At the rVV10 level, a neutral indium antisite on the palladium site (In_Pd) (next to 6 In and 3 U) in trigonal UPdIn (P31m) (27-atom simulation cell) shows a density of states N(E) averaged over approximately EF ± 0.4 eV of 1.685 states/eV per atom, a spin polarization around the Fermi energy of 68.74 %, a total spin magnetic moment of the cell of 22.5 μ_B and a largest on-site spin moment of 2.209 μ_B.

According to DFT-PBEsol, Ag substituting for Cr in C11b Cr2Al (I4/mmm) (1 in 18) has a density of states N(E) averaged over approximately EF ± 0.4 eV of 0.732 states/eV per atom.

At the BLYP level, tetragonal NbCrN (P4/nmm) shows a density of states N(E) averaged over approximately EF ± 0.4 eV of 0.397 states/eV per atom.

At the hybrid DFT (HSE06) level, a neutral nickel antisite on the platinum site (Ni_Pt) in trigonal Hf3Pt2NiAl3 (P31m) (27-atom simulation cell) shows a density of states N(E) averaged over approximately EF ± 0.4 eV of 0.239 states/eV per atom.

At the r2SCAN+D3(BJ)-ATM level, a neutral Ga-on-Zn antisite in Ti2ZnGa (P4/mmm) (32-atom cell) shows a density of states N(E) averaged over approximately EF ± 0.4 eV of 0.766 states/eV per atom.

According to hybrid DFT (HSE06), orthorhombic Ti4Fe3Ni (Pmmm) has a density of states N(E) averaged over approximately EF ± 0.4 eV of 0.492 states/eV per atom.

At the MS1 level, D022 TiAl3 shows a density of states N(E) averaged over approximately EF ± 0.4 eV of 0.432 states/eV per atom.

At the DFT (r2SCAN) level, a zinc substitutional on indium (Zn_In) in hexagonal MgZr4InC2 (P-6m2) (substitution level 1/4) shows a density of states N(E) averaged over approximately EF ± 0.4 eV of 0.558 states/eV per atom.

At the DFT-PBEsol level, a lead substitutional on calcium (Pb_Ca) in tetragonal CaCuBN (P4/nmm) (substitution level 1/8) shows a density of states N(E) averaged over approximately EF ± 0.4 eV of 0.263 states/eV per atom.

At the DFT (r2SCAN) level, an antimony substitutional on tin (Sb_Sn) in tetragonal In3Sn (I4/mmm) (substitution level 1/8) (remark: doubtful) shows a density of states N(E) averaged over approximately EF ± 0.4 eV of 0.401 states/eV per atom.

According to hybrid DFT (HSE06), a lead substitutional on gallium (Pb_Ga) in Cr2GaC MAX phase (25% Pb doping) (remark: doubtful: the cell isn't fully relaxed) has a density of states N(E) averaged over approximately EF ± 0.4 eV of 0.254 states/eV per atom, a spin polarization around the Fermi energy of -27.46 %, a total spin magnetic moment of the cell of 16.8 μ_B and a largest on-site spin moment of 2.695 μ_B.

According to vdW-DF-cx, MnP-type NiGe has a density of states N(E) averaged over approximately EF ± 0.4 eV of 0.328 states/eV per atom.

At the DFT (r2SCAN) level, a platinum substitutional on nickel (Pt_Ni) in orthorhombic TiNiP (Pnma) (substitution level 1/8) shows a density of states N(E) averaged over approximately EF ± 0.4 eV of 0.628 states/eV per atom.

At the DFT (r2SCAN) level, orthorhombic WMoRu4Ir2 (Amm2) shows a density of states N(E) averaged over approximately EF ± 0.4 eV of 0.664 states/eV per atom.

According to r2SCAN+rVV10, a neutral O vacancy in Ag2CrO2 (P-3m1) (35-atom cell) has a density of states N(E) averaged over approximately EF ± 0.4 eV of 0.299 states/eV per atom, a spin polarization around the Fermi energy of 77.95 %, a total spin magnetic moment of the cell of 20.92 μ_B and a largest on-site spin moment of 2.545 μ_B.

At the DFT (r2SCAN) level, Bi substituting for Sn (site 3 of 3) in Sn5Se7 (C2/m) (10% Bi) shows a density of states N(E) averaged over approximately EF ± 0.4 eV of 0.262 states/eV per atom.

According to hybrid DFT (HSE06), a palladium substitutional on ruthenium (Pd_Ru) in tetragonal Mo2RuAl5 (P4/mmm) (substitution level 1/4) has a density of states N(E) averaged over approximately EF ± 0.4 eV of 0.400 states/eV per atom.

According to r2SCAN+SOC, La4Ni3Pb4 (R3) has a density of states N(E) averaged over approximately EF ± 0.4 eV of 0.686 states/eV per atom.

According to hybrid DFT (HSE06), Mn substituting for Nb in Nb (Im-3m) (1 in 54) has a density of states N(E) averaged over approximately EF ± 0.4 eV of 1.098 states/eV per atom.

According to BEEF-vdW, a tellurium substitutional on antimony (Te_Sb) in tetragonal BaZn2Sb2 (I4/mmm) (substitution level 1/10) has a density of states N(E) averaged over approximately EF ± 0.4 eV of 0.157 states/eV per atom.

At the hybrid DFT (HSE06) level, rhombohedral SrMg2Au4Al (R-3m) shows a density of states N(E) averaged over approximately EF ± 0.4 eV of 0.305 states/eV per atom.

At the DFT (r2SCAN) level, a neutral interstitial oxygen atom (O_i) in orthorhombic Sc5As4Se (Immm) (30-atom simulation cell) shows a density of states N(E) averaged over approximately EF ± 0.4 eV of 0.141 states/eV per atom.

According to BEEF-vdW, Au3Ag3Ga (P63/m) has a density of states N(E) averaged over approximately EF ± 0.4 eV of 0.295 states/eV per atom.

According to r2SCAN+SOC, a neutral Hf interstitial in BaHf4S8 (R-3m) (26-atom cell) has a density of states N(E) averaged over approximately EF ± 0.4 eV of 0.339 states/eV per atom.